DFT results

Calculations on a (110) slab of AgAuSc in P4/mmm (slab thickness = 5.0 Å) with DFT-PBEsol yield a surface energy σ of 1.24 J/m^2.
Calculations on the (001) surface of Mg8Rh2Au in C2/m (6.2 Å film) with DFT (LDA) (remark: doubtful: it includes the strain energy of another functional's geometry) yield a surface energy σ of 1.31 J/m^2.
With DFT-HSE06, we obtain for a (10-10) slab of CuZr6As2 in P-62m (slab thickness = 12.8 Å) (remark: doubtful: it includes the strain energy of another functional's geometry) a surface energy σ of 1.74 J/m^2.
Calculations on a (100) slab of Sn2Ag3Au4 in C2/m (slab thickness = 13.1 Å) with SG4 (remark: doubtful: it includes the strain energy of another functional's geometry) yield a surface energy σ of 0.88 J/m^2.
Calculations on a (110) slab of GaNiPdTi in F-43m (slab thickness = 6.4 Å) with SevenNet-0 (machine-learned potential) yield a surface energy σ of 1.08 J/m^2.
With DFT-PBEsol, we obtain for the (110) surface of TaMo2 in P4/mmm (4.5 Å film) a surface energy σ of 3.06 J/m^2.
With DFT-HSE06, we obtain for a (010) slab of Ga2PdY2 in C2/m (slab thickness = 6.4 Å) (remark: doubtful: it includes the strain energy of another functional's geometry) a surface energy σ of 1.46 J/m^2.
Calculations on a (10-10) slab of CdPb2Se3 in P-3m1 (slab thickness = 14.6 Å) with DFT-HSE06 yield a surface energy σ of 0.32 J/m^2.
With r2SCAN+SOC, we obtain for a (10-10) slab of Au3Sc4Ge in R-3m (slab thickness = 6.8 Å) (remark: doubtful: it includes the strain energy of another functional's geometry) a surface energy σ of 1.26 J/m^2.
Calculations on a (110) slab of ZnPdZrMg in F-43m (slab thickness = 13.7 Å) with WC (remark: doubtful: it includes the strain energy of another functional's geometry) yield a surface energy σ of 1.77 J/m^2.
With MACE-MPA-0 (machine-learned potential), we obtain for a (001) slab of Cu2Au in I4_1/amd (slab thickness = 17.2 Å) a surface energy σ of 0.88 J/m^2.
Calculations on a (010) slab of ZnCaTeO5 in C2/c (slab thickness = 9.2 Å) with BEEF-vdW (remark: doubtful: it includes the strain energy of another functional's geometry) yield a surface energy σ of 1.61 J/m^2.
Calculations on a (001) slab of Co3Si in Cmcm (slab thickness = 3.6 Å) with PET-OMat-S (machine-learned potential) yield a surface energy σ of 2.36 J/m^2.
With MACE-MPA-0 (machine-learned potential), we obtain for a (100) slab of Mg5Sb in Cmmm (slab thickness = 4.4 Å) a surface energy σ of 0.57 J/m^2.
With N12, we obtain for the (010) surface of PbCd2ZnSe4 in Cm (8.5 Å film) (remark: doubtful: it includes the strain energy of another functional's geometry) a surface energy σ of 0.10 J/m^2.
With HISS, we obtain for a (10-10) slab of Al3NiSc3Si2 in P-62m (slab thickness = 17.0 Å) (remark: doubtful: it includes the strain energy of another functional's geometry) a surface energy σ of 1.42 J/m^2.